First-principles data

## N segregated to the coincidence interface between Ru(0001) and Ta-terminated TaN(0001) in the WC structure, area per solute 1.01 nm², supercell with 16:13 surface cells, rotation angle 13.9°, in-plane strains in TaN of 2.2% and 2.2%
PBEsol results
remark: the same calculation in r2SCAN missed its lab check; an idealized interface, with no sites tried inside the TaN; the conductor would break within itself first
Rice-Wang change in the work of separation per solute atom (negative if embrittling) (solute on the TaN fracture surface): -1.53 eV

## interstitial C at the Si-terminated CoSi2(111)/Ti(0001) coincidence interface, interfacial solute density of one atom per 0.86 nm², 7:12 surface cells in coincidence at 10.9°, titanium layer strained by -2.2% and -2.2%
PBEsol results
remark: the same calculation in r2SCAN missed its lab check; an idealized interface, with no sites tried inside the Ti; the partner has distorted; the fracture surfaces are metastable; the interface was relaxed in a higher electronic state; the conductor would break within itself first
Rice-Wang change in the work of separation per solute atom (negative if embrittling) (solute on the CoSi2 fracture surface): 3.72 eV

## chromium impurity at the CSL Σ7 (21-30)[0001] symmetric tilt boundary in close-packed hexagonal ruthenium, area per solute atom of 0.61 nm²
PBEsol results
remark: only its sign in r2SCAN was checked against measurements; the host has moments that may be an artifact
Rice-Wang change in the work of separation per solute atom (negative if embrittling) (solute left where the cleavage finds it): -0.19 eV

## Ag at the Σ3 (112)[1-10] symmetric tilt grain boundary of bcc Mo, area per solute atom of 0.73 nm²
r2SCAN results
remark: only its sign was checked against measurements
Rice-Wang change in the work of separation per solute atom (negative if embrittling) (solute at its most stable site on either fracture surface): -1.84 eV
change in the work of separation per area (solute at its most stable site on either fracture surface): -0.40 J/m²

## S substituting for Ni at the metastable form of the coincidence interface of Si-terminated NiSi2(111) with O-terminated α-quartz SiO2(0001), area per solute 0.88 nm², supercell with 7:4 surface cells, rotation angle 19.1°, in-plane strains in SiO2 of 2.4% and 2.4%
r2SCAN results
remark: this method missed its lab check; an idealized interface, with no sites tried inside the SiO2; the partner has distorted; the clean interface may be only metastable; the fracture surfaces are metastable; the conductor would break within itself first; the bare oxygen-rich face may have a lower form
Rice-Wang change in the work of separation per solute atom (negative if embrittling) (solute on the NiSi2 fracture surface): -1.68 eV
change in the work of separation per area (solute on the NiSi2 fracture surface): -0.31 J/m²

## C at the coincidence interface of Cu(111) with N-terminated wurtzite AlN(000-1), one solute atom per 0.72 nm², matched at 13:9 surface cells, rotated by 13.9°, AlN strained by -2.2% and -2.2%
r2SCAN results
remark: this method missed its lab check; an idealized interface, with no sites tried inside the AlN; may not be fully relaxed; the conductor would break within itself first; the fracture surfaces are metastable; includes a transfer of charge that parted faces wouldn't have
Rice-Wang change in the work of separation per solute atom (negative if embrittling) (solute on the AlN fracture surface): -3.28 eV
change in the work of separation per area (solute on the AlN fracture surface): -0.73 J/m²

## Zn at the coincidence interface of Ru(0001) with Ti-terminated TiN(111), one solute atom per 1.01 nm², matched at 16:13 surface cells, rotated by 13.9°, TiN strained by 0.3% and 0.3%
RPBE results
remark: the same calculation in r2SCAN missed its lab check; an idealized interface, with no sites tried inside the TiN; the conductor would break within itself first
Rice-Wang change in the work of separation per solute atom (negative if embrittling) (solute on the Ru fracture surface): -0.73 eV

## As substituting for Si at the Σ9 (221)[1-10] symmetric tilt grain boundary in fluorite CoSi2, area per solute atom of 1.27 nm²
RPBE results
remark: not checked against measurements
Rice-Wang change in the work of separation per solute atom (negative if embrittling) (solute at its most stable site on either fracture surface): -1.08 eV

## nickel at the coincidence-lattice interface of rhodium (111) with the oxygen-terminated (0001) face of α-quartz SiO2, area per solute 0.81 nm², supercell with 13:4 surface cells, rotation angle 13.9°, in-plane strains in SiO2 of -1.5% and -1.5%
RPBE results
remark: the same calculation in r2SCAN missed its lab check; an idealized interface, with no sites tried inside the SiO2; the fracture surfaces are metastable; the bare oxygen-rich face may have a lower form
Rice-Wang change in the work of separation per solute atom (negative if embrittling) (solute on the Rh fracture surface): -0.32 eV

## Mn substituting for Ru at the metastable form of the coincidence interface of RuAl(110) with O-terminated α-quartz SiO2(0001), area per solute 1.26 nm², supercell with 10:6 surface cells, rotation angle 0°, in-plane strains in SiO2 of 1.1% and -1%
r2SCAN results
remark: this method missed its lab check; an idealized interface, with no sites tried inside the SiO2; the partner has distorted; the clean interface may be only metastable; the host has moments that may be an artifact; the interface was relaxed in a higher electronic state; the conductor would break within itself first; the fracture surfaces are metastable; the bare oxygen-rich face may have a lower form
Rice-Wang change in the work of separation per solute atom (negative if embrittling) (solute on the RuAl fracture surface): 0.44 eV
change in the work of separation per area (solute on the RuAl fracture surface): 0.06 J/m²

## O at the coincidence boundary between W (001) and TiN (001), area per solute 0.80 nm², supercell with 8:9 surface cells, rotation angle 45°, in-plane strains in TiN of -0.2% and -0.2%
RPBE results
remark: the same calculation in r2SCAN missed its lab check; an idealized interface, with no sites tried inside the TiN
Rice-Wang change in the work of separation per solute atom (negative if embrittling) (solute on the TiN fracture surface): -0.36 eV

## S substituting for Sc at the Σ3 (112)[1-10] symmetric tilt grain boundary in L12 Al3Sc, one solute atom per 1.64 nm²
RPBE results
remark: not checked against measurements; the cut leaves faces that lie above the crystal's plain ones
Rice-Wang change in the work of separation per solute atom (negative if embrittling) (solute at its most stable site on either fracture surface): -1.65 eV

## Al substituting for Ti at the (011) twin boundary in C54 TiSi2, one solute atom per 1.13 nm², with a the shortest axis and c the longest
RPBE results
remark: not checked against measurements; the fracture surfaces are metastable
Rice-Wang change in the work of separation per solute atom (negative if embrittling) (solute left where the cleavage finds it): -1.82 eV

## Cu segregant at the Σ11 (113)[1-10] STGB in fcc Ir, area per solute atom of 0.86 nm²
RPBE results
remark: only its sign in r2SCAN was checked against measurements
Rice-Wang change in the work of separation per solute atom (negative if embrittling) (solute at its most stable site on either fracture surface): -0.72 eV

## S substituting for Ni at the coincidence interface of NiAl(110) with Si-terminated 3C-SiC(111), one solute atom per 1.16 nm², matched at 10:14 surface cells, rotated by 10.9°, SiC strained by 1.4% and -0.6%
r2SCAN results
remark: this method missed its lab check; an idealized interface, with no sites tried inside the SiC
Rice-Wang change in the work of separation per solute atom (negative if embrittling) (solute on the NiAl fracture surface): -1.08 eV
change in the work of separation per area (solute on the NiAl fracture surface): -0.15 J/m²

## chlorine at the coincidence-lattice interface of copper (111) with the oxygen-terminated (0001) face of α-quartz SiO2, area per solute 0.66 nm², supercell with 4:1 surface cells, rotation angle 0°, in-plane strains in SiO2 of 2.8% and 2.8%
RPBE results
remark: the same calculation in r2SCAN missed its lab check; an idealized interface, with no sites tried inside the SiO2; the conductor would break within itself first; the bare oxygen-rich face may have a lower form
Rice-Wang change in the work of separation per solute atom (negative if embrittling) (solute on the Cu fracture surface): -2.72 eV

## Si substituting for Al at the coincidence interface of NiAl(110) with bcc Ta(110), interfacial solute density of one atom per 0.70 nm², 2:3 surface cells in coincidence at 0°, tantalum layer strained by 0.1% and 0.1%
r2SCAN results
remark: this method missed its lab check; an idealized interface, with no sites tried inside the Ta; the conductor would break within itself first
Rice-Wang change in the work of separation per solute atom (negative if embrittling) (solute on the NiAl fracture surface): 0.05 eV
change in the work of separation per area (solute on the NiAl fracture surface): 0.01 J/m²

## B interstitial solute at the (011) TB in MnP-type NiSi, area per solute atom of 0.66 nm²
PBEsol results
remark: not checked against measurements
Rice-Wang change in the work of separation per solute atom (negative if embrittling) (solute at its most stable site on either fracture surface): -0.98 eV

## O at the Σ5 symmetric tilt grain boundary with [001] tilt axis and (210) GB plane in bcc W, area per solute atom of 0.90 nm²
RPBE results
remark: only its sign in r2SCAN was checked against measurements
Rice-Wang change in the work of separation per solute atom (negative if embrittling) (solute left where the cleavage finds it): -2.26 eV

## H interstitial in the (211) twin boundary of MoSi2 with the C11b structure, area per solute atom of 0.85 nm²
PBEsol results
remark: not checked against measurements
Rice-Wang change in the work of separation per solute atom (negative if embrittling) (solute at its most stable site on either fracture surface): -0.84 eV

## sigma-5 (310)[001] symmetric tilt grain boundary in fcc Rh with Ag impurity, area per solute atom of 0.91 nm²
RPBE results
remark: only its sign in r2SCAN was checked against measurements
Rice-Wang change in the work of separation per solute atom (negative if embrittling) (solute at its most stable site on either fracture surface): -0.94 eV

## B-doped Σ9 (221)[1-10] symmetric tilt grain boundary of fcc Cu, area per solute atom of 0.77 nm²
PBEsol results
remark: only its sign in r2SCAN was checked against measurements
Rice-Wang change in the work of separation per solute atom (negative if embrittling) (solute at its most stable site on either fracture surface): 0.76 eV

## P substituting for Al at the Σ5 (310)[001] symmetric tilt grain boundary in θ-CuAl2, area per solute atom of 0.91 nm²
r2SCAN results
remark: not checked against measurements
Rice-Wang change in the work of separation per solute atom (negative if embrittling) (solute left where the cleavage finds it): -0.26 eV
change in the work of separation per area (solute left where the cleavage finds it): -0.05 J/m²
free-surface segregation energy from a substitutional site in bulk CuAl2 (negative if bound) (solute left where the cleavage finds it): -0.76 eV

## Mn at the Cu(111)/3C-SiC(111) coincidence interface with Si-terminated SiC, area per solute 0.72 nm², supercell with 13:9 surface cells, rotation angle 13.9°, in-plane strains in SiC of -1.4% and -1.4%
RPBE results
remark: the same calculation in r2SCAN missed its lab check; an idealized interface, with no sites tried inside the SiC; the conductor would break within itself first
Rice-Wang change in the work of separation per solute atom (negative if embrittling) (solute on the Cu fracture surface): 0.37 eV

## Σ3 (112)[1-10] symmetric tilt grain boundary in CsCl-type NiAl with interstitial O, area per solute atom of 0.80 nm²
r2SCAN results
remark: not checked against measurements
Rice-Wang change in the work of separation per solute atom (negative if embrittling) (solute at its most stable site on either fracture surface): -1.90 eV
change in the work of separation per area (solute at its most stable site on either fracture surface): -0.38 J/m²
free-surface segregation energy from an interstitial site in bulk NiAl (negative if bound) (solute at its most stable site on either fracture surface): -2.97 eV

## Sn at the Cu(111)/Ta2N(0001) coincidence interface (trigonal Ta2N, Ta-terminated), area per solute 0.72 nm², supercell with 13:9 surface cells, rotation angle 13.9°, in-plane strains in Ta2N of -1.2% and -1.2%
PBEsol results
remark: the same calculation in r2SCAN missed its lab check; an idealized interface, with no sites tried inside the Ta2N; the conductor would break within itself first
Rice-Wang change in the work of separation per solute atom (negative if embrittling) (solute on the Ta2N fracture surface): -1.24 eV

## Cl substituting for Si at the coincidence interface of C54 TiSi2(001) with Ti-terminated TiN(111), 1 solute atom/1.38 nm², supercell matching 7:19 surface cells, rotation θ = 4.2°, ε(TiN) = -3.1%, -3.6%, with a < b < c
PBEsol results
remark: the same calculation in r2SCAN missed its lab check; an idealized interface, with no sites tried inside the TiN; the host has moments that may be an artifact; the interface was relaxed in a higher electronic state; the fracture surfaces are metastable; the conductor would break within itself first
Rice-Wang change in the work of separation per solute atom (negative if embrittling) (solute on the TiSi2 fracture surface): -0.72 eV

## O in an interstitial site at the coincidence boundary between WSi2(110) (tetragonal) and SiC(111) (3C polytype, Si-terminated), area per solute 0.71 nm², supercell with 4:9 surface cells, rotation angle 0.2°, in-plane strains in SiC of -1.7% and -2.5%
PBEsol results
remark: the same calculation in r2SCAN missed its lab check; an idealized interface, with no sites tried inside the SiC; includes a transfer of charge that parted faces wouldn't have
Rice-Wang change in the work of separation per solute atom (negative if embrittling) (solute on the SiC fracture surface): -1.23 eV

## interstitial N segregated to the Al3Sc(111)/WC-structured TaN(0001) interface with Ta termination of the TaN, area per solute 0.87 nm², supercell with 1:4 surface cells, rotation angle 0°, in-plane strains in TaN of -1.6% and -1.6%
PBEsol results
remark: the same calculation in r2SCAN missed its lab check; an idealized interface, with no sites tried inside the TaN; the conductor would break within itself first
Rice-Wang change in the work of separation per solute atom (negative if embrittling) (solute on the Al3Sc fracture surface): 0.02 eV

## F segregated to the coincidence interface between Mo(110) and N-terminated wurtzite AlN(000-1), area per solute 0.84 nm², supercell with 6:5 surface cells, rotation angle 19.5°, in-plane strains in AlN of 1.4% and -0.6%
r2SCAN results
remark: this method missed its lab check; an idealized interface, with no sites tried inside the AlN; a lower, rearranged form isn't counted; a lower, rearranged form on a fracture surface isn't counted
Rice-Wang change in the work of separation per solute atom (negative if embrittling) (solute on the Mo fracture surface): -1.89 eV
change in the work of separation per area (solute on the Mo fracture surface): -0.36 J/m²

## S at the Ir/TiN coincidence phase boundary with (111) planes facing each other and N-terminated TiN, area per solute 1.02 nm², supercell with 16:13 surface cells, rotation angle 13.9°, in-plane strains in TiN of 0.8% and 0.8%
PBEsol results
remark: the same calculation in r2SCAN missed its lab check; an idealized interface, with no sites tried inside the TiN
Rice-Wang change in the work of separation per solute atom (negative if embrittling) (solute on the TiN fracture surface): -0.24 eV

## C segregated to the coincidence interface between Mo(110) and TiN(001), area per solute 0.84 nm², supercell with 12:10 surface cells, rotation angle 26.2°, in-plane strains in TiN of -1.9% and -4.1%
RPBE results
remark: the same calculation in r2SCAN missed its lab check; an idealized interface, with no sites tried inside the TiN; the fracture surfaces are metastable
Rice-Wang change in the work of separation per solute atom (negative if embrittling) (solute on the TiN fracture surface): 3.45 eV